At the optB88-vdW//rev-vdW-DF2 level, CH2CHCH2 adsorbed on Mo(110) (1.12 nm² cell) (remark: a forced packing, past saturation) shows a mean energy of formation per adsorbate from CH4(g) and H2(g) at 6.2 per nm² of 2.50 eV and a mean energy of formation per adsorbate from CH4(g) and H2(g) at 7.1 per nm² of 2.88 eV. According to optB88-vdW//rev-vdW-DF2, an adlayer of atomic P on Al/Ni-terminated NiAl(110) (0.94 nm² cell) (remark: not checked against measurements) has a mean energy of formation per adsorbate from PH3(g) and H2(g) at 1.1 per nm² of -1.02 eV, a mean energy of formation per adsorbate from PH3(g) and H2(g) at 4.3 per nm² of -0.98 eV, a mean energy of formation per adsorbate from PH3(g) and H2(g) at 6.4 per nm² of -0.84 eV, a mean energy of formation per adsorbate from PH3(g) and H2(g) at 8.5 per nm² of -0.75 eV, a mean energy of formation per adsorbate from PH3(g) and H2(g) at 10.7 per nm² of -0.64 eV and a mean energy of formation per adsorbate from PH3(g) and H2(g) at 12.8 per nm² of -0.55 eV. At the optB88-vdW//rev-vdW-DF2 level, NH2 adsorbed on Al-terminated θ-CuAl2(001) (1.46 nm² cell) (remark: not checked against measurements; the surface itself rearranges; at best metastable in rev-vdW-DF2; may be far too high, as forms that rebuild the surface were set aside) shows a mean energy of formation per adsorbate from NH3(g) and H2(g) at 14.4 per nm² of -0.72 eV. At the rev-vdW-DF2 level, an overlayer of OH on the TiSi2(131) slab terminated by both Si and Ti atoms (Strukturbericht C54, bulk axes a < b < c) (1.11 nm² cell) (remark: not checked against measurements; the surface itself rearranges; at best metastable in rev-vdW-DF2) shows a mean energy of formation per adsorbate from H2O(g) and H2(g) at 13.6 per nm² of -0.96 eV, a mean energy of formation per adsorbate from H2O(g) and H2(g) at 14.5 per nm² of -0.92 eV and a mean energy of formation per adsorbate from H2O(g) and H2(g) at 15.4 per nm² of -0.82 eV. According to RPBE//rev-vdW-DF2, Si adatom overlayer on Ru(10-11) (0.93 nm² cell) has a mean energy of formation per adsorbate from SiH4(g) and H2(g) at 1.1 per nm² of -1.67 eV, a mean energy of formation per adsorbate from SiH4(g) and H2(g) at 4.3 per nm² of -1.52 eV, a mean energy of formation per adsorbate from SiH4(g) and H2(g) at 7.6 per nm² of -1.27 eV, a mean energy of formation per adsorbate from SiH4(g) and H2(g) at 9.7 per nm² of -1.10 eV, a mean energy of formation per adsorbate from SiH4(g) and H2(g) at 11.9 per nm² of -1.01 eV and a mean energy of formation per adsorbate from SiH4(g) and H2(g) at 15.1 per nm² of -0.91 eV. At the optB88-vdW//rev-vdW-DF2 level, I/RuSi(110) with mixed Ru/Si termination (CsCl-type) (0.97 nm² cell) (remark: not checked against measurements) shows an average formation energy per adsorbate at a coverage of 7.2 nm⁻², relative to gas-phase I2 of -1.18 eV and an average formation energy per adsorbate at a coverage of 8.2 nm⁻², relative to gas-phase I2 of -0.97 eV. At the rev-vdW-DF2 level, CH overlayer on tetragonal MoSi2(112) with Si termination (1.24 nm² cell) (remark: not checked against measurements; the surface itself rearranges; at best metastable in rev-vdW-DF2) shows a mean energy of formation per adsorbate from CH4(g) and H2(g) at 11.3 per nm² of 1.45 eV. At the RPBE//rev-vdW-DF2 level, Al(CH3) overlayer on CoAl(110) with both Al and Co exposed (0.91 nm² cell) (remark: not checked against measurements; a forced packing, past saturation) shows an E_f per adsorbate at 9.9 nm⁻² (average, referenced to Al(s), CH4(g) and H2(g)) of 0.22 eV. According to RPBE//rev-vdW-DF2, an adlayer of CH3O on Al/Rh-terminated RhAl(110) (1.01 nm² cell) (remark: not checked against measurements; the surface itself rearranges; may be far too high, as forms that rebuild the surface were set aside) has a mean formation energy per adsorbate at 11.9 per nm², referenced to CH4(g), H2O(g) and H2(g) of 1.74 eV. At the RPBE//rev-vdW-DF2 level, a C5H5 overlayer on Si-terminated Mo5Si3(110) (1.01 nm² cell) (remark: not checked against measurements; at best metastable in rev-vdW-DF2) shows a mean energy of formation per adsorbate from CH4(g) and H2(g) at 6.0 per nm² of 7.97 eV. According to rev-vdW-DF2, NbSi2(10-12)-Si surface carrying an atomic O adlayer (1.53 nm² cell) (remark: not checked against measurements) has an average formation energy per adsorbate at a coverage of 0.7 nm⁻², relative to gas-phase O2 of -3.88 eV. According to optB88-vdW//rev-vdW-DF2, an adlayer of CH3C on the Si termination of CoSi2(111) (1.12 nm² cell) (remark: not checked against measurements) has a mean energy of formation per adsorbate from CH4(g) and H2(g) at 0.9 per nm² of 2.40 eV. At the RPBE//rev-vdW-DF2 level, OH overlayer on Ti5Si3(0001) with both Si and Ti exposed (1.44 nm² cell) (remark: not checked against measurements; the surface itself rearranges; its magnetic state may differ from rev-vdW-DF2's) shows a mean energy of formation per adsorbate from H2O(g) and H2(g) at 8.3 per nm² of -0.85 eV and a mean energy of formation per adsorbate from H2O(g) and H2(g) at 12.5 per nm² of -0.63 eV. According to optB88-vdW//rev-vdW-DF2, SiH3/PtSi(011), Si-terminated (axes b < a < c) (1.58 nm² cell) (remark: not checked against measurements; the surface itself rearranges; a forced packing, past saturation) has a mean energy of formation per adsorbate from SiH4(g) and H2(g) at 10.8 per nm² of 0.21 eV. According to optB88-vdW//rev-vdW-DF2, CN adsorbed on Rh(211) (1.07 nm² cell) has a mean formation energy per adsorbate at 0.9 per nm², referenced to CH4(g), NH3(g) and H2(g) of 1.23 eV, a mean formation energy per adsorbate at 2.8 per nm², referenced to CH4(g), NH3(g) and H2(g) of 1.26 eV, a mean formation energy per adsorbate at 3.7 per nm², referenced to CH4(g), NH3(g) and H2(g) of 1.48 eV, a mean formation energy per adsorbate at 5.6 per nm², referenced to CH4(g), NH3(g) and H2(g) of 1.79 eV, a mean formation energy per adsorbate at 7.5 per nm², referenced to CH4(g), NH3(g) and H2(g) of 2.00 eV and a mean formation energy per adsorbate at 8.4 per nm², referenced to CH4(g), NH3(g) and H2(g) of 2.12 eV. At the r2SCAN+rVV10//rev-vdW-DF2 level, CH3C adsorbed on W(110) (1.14 nm² cell) shows a mean energy of formation per adsorbate from CH4(g) and H2(g) at 10.5 per nm² of 1.28 eV. According to r2SCAN+rVV10//rev-vdW-DF2, SiH3/IrSi(011), Si-terminated (axes b < a < c) (1.57 nm² cell) (remark: not checked against measurements) has a mean energy of formation per adsorbate from SiH4(g) and H2(g) at 2.5 per nm² of -1.61 eV, a mean energy of formation per adsorbate from SiH4(g) and H2(g) at 3.8 per nm² of -1.51 eV, a mean energy of formation per adsorbate from SiH4(g) and H2(g) at 5.1 per nm² of -1.45 eV, a mean energy of formation per adsorbate from SiH4(g) and H2(g) at 7.6 per nm² of -1.01 eV, a mean energy of formation per adsorbate from SiH4(g) and H2(g) at 8.9 per nm² of -0.82 eV and a mean energy of formation per adsorbate from SiH4(g) and H2(g) at 10.2 per nm² of -0.67 eV. According to rev-vdW-DF2, Cl adlayer on the mixed Co/Si-terminated CoSi(100) surface (1.17 nm² cell) (remark: not checked against measurements; the surface itself rearranges; at best metastable in rev-vdW-DF2; lies above a mixture of thinner and denser layers in rev-vdW-DF2; may be far too high, as forms that rebuild the surface were set aside) has an average formation energy per adsorbate at a coverage of 11.9 nm⁻², relative to gas-phase Cl2 of -1.23 eV. At the optB88-vdW//rev-vdW-DF2 level, an overlayer of Cl atoms on the mixed Ni/Si termination of NiSi(010) (axes chosen so that b < a < c) (1.16 nm² cell) (remark: not checked against measurements; at best metastable in rev-vdW-DF2) shows an average formation energy per adsorbate at a coverage of 13.9 nm⁻², relative to gas-phase Cl2 of -1.09 eV. According to r2SCAN+rVV10//rev-vdW-DF2, NH2* on Al-terminated γ-TiAl(110) (1.37 nm² cell) (remark: not checked against measurements; the surface itself rearranges; at best metastable in rev-vdW-DF2; lies above a mixture of thinner and denser layers in rev-vdW-DF2; may be far too high, as forms that rebuild the surface were set aside; the slab's lower magnetic state isn't used) has a mean energy of formation per adsorbate from NH3(g) and H2(g) at 14.6 per nm² of -0.45 eV. At the rev-vdW-DF2 level, the SiCl adlayer on the Si-terminated RhSi(011) surface (MnP-type structure, axes b < a < c) (1.58 nm² cell) (remark: not checked against measurements; at best metastable in rev-vdW-DF2) shows a mean formation energy per adsorbate at 11.4 per nm², referenced to SiH4(g), HCl(g) and H2(g) of -1.13 eV. At the optB88-vdW//rev-vdW-DF2 level, an adlayer of Me-amd on Sc/Si-terminated ScSi(010) (axes c < a < b) (1.16 nm² cell, Me-amd: N,N'-dimethylacetamidinate) (remark: not checked against measurements; a forced packing, past saturation) shows a mean formation energy per adsorbate at 4.3 per nm², referenced to CH4(g), NH3(g) and H2(g) of 2.61 eV. According to r2SCAN+rVV10//rev-vdW-DF2, F adlayer on the mixed Hf/N-terminated HfN(100) surface (1.03 nm² cell) (remark: not checked against measurements; the program warned about an electronic state) has an average formation energy per adsorbate at a coverage of 1.0 nm⁻², relative to gas-phase F2 of -5.54 eV, an average formation energy per adsorbate at a coverage of 3.9 nm⁻², relative to gas-phase F2 of -5.49 eV, an average formation energy per adsorbate at a coverage of 5.8 nm⁻², relative to gas-phase F2 of -5.39 eV, an average formation energy per adsorbate at a coverage of 7.8 nm⁻², relative to gas-phase F2 of -5.32 eV, an average formation energy per adsorbate at a coverage of 9.7 nm⁻², relative to gas-phase F2 of -5.25 eV and an average formation energy per adsorbate at a coverage of 11.7 nm⁻², relative to gas-phase F2 of -5.10 eV. At the optB88-vdW//rev-vdW-DF2 level, an adlayer of (CH3)3CN on Si-terminated TaSi2(10-12) (2.04 nm² cell) (remark: not checked against measurements; the surface itself rearranges; a forced packing, past saturation; may be far too high, as forms that rebuild the surface were set aside) shows a mean formation energy per adsorbate at 4.9 per nm², referenced to CH4(g), NH3(g) and H2(g) of 2.93 eV.